Calculated properties

* Ti diffusion along the Σ7 (321)[-111] symmetric tilt grain boundary in fcc Ir: PBEsol (remark: the same calculation in r2SCAN missed its lab check) activation energy for migration of the Ti–vacancy pair on Ir sites along [-111] 1.64 eV, activation energy for migration of the Ti–vacancy pair on Ir sites along [1-45] 1.78 eV